Task: estimate the DFT-r2SCAN result for Ho2ScOs7B2 in R3m.
Answer: B0 252 GPa

Task: estimate the r²SCAN+rVV10 result for CrTc9As19Te in Pm.
Answer: density ρ 7.77 g/cm3, energy relative to the most stable decomposition products 56 meV atom⁻¹, cohesive energy per atom 4.39 eV per atom and Fermi-level density of states 0.35 per eV per atom

Q: What does DFT-r2SCAN give for Ca9CdO10 in C2/m?
A: The atomic volume is 13.7 Å³/atom.

Q: What does DFT-HSE06 give for KMg2InO4 in P2/m?
A: The calculated smallest direct gap is 4.31 eV.